First-principles data

When the dissociation of adsorbed NH₂NH into adsorbed NH₂N and H on Ru(0001) is calculated with r2SCAN+rVV10//rev-vdW-DF2 (remark: not checked against measurements), the reaction energy (each species adsorbed separately) is -0.27 eV.
We ran r2SCAN on r2SCAN+rVV10 geometries on an unsupported 6-cation-layer (001) slab cleaved from ferroelectric o-HfO₂ (Pca21) (polar axis along c, 1×2 cell of 52 Å² with 2 Al on Hf sites in the middle layers, 1 O vacancy, and 2 each of OH⁻ added on the positive face and H⁺ on the negative face) (remark: not checked against measurements; the doped film is only metastable) and found that its solution energy (taking up corundum and giving off monoclinic HfO2) is 0.963 eV per Al.